Calculated properties

With r2SCAN, we obtain for a Zn atom (bonded to 4 O; 3.26 Å from the defect) at an O vacancy (charge 0; the missing O was bonded to 2 In, 1 Ga and 1 Zn; nearest metals Ga at 2.0 Å, Zn at 2.5 Å, In at 2.6 Å, In at 2.9 Å and Zn at 3.3 Å) in InGaZnO4 in a low-density amorphous state at 4.75 g/cm³ (remark: such values missed their lab check; a learned potential made the glass) a quadrupole coupling C_Q of ⁶⁷Zn of 21.7 MHz and a field-gradient asymmetry η of 0.55.